Simulation summary

Calculations on the (11-20) surface of KScS2 in R-3m (5.7 Å film) with DFT (LDA) yield an electron affinity (EA) of 3.10 eV. With DFT (LDA), we obtain for Co5Si3 in Cmmm (remark: doubtful) an atomic volume of 10.0 Å3/atom.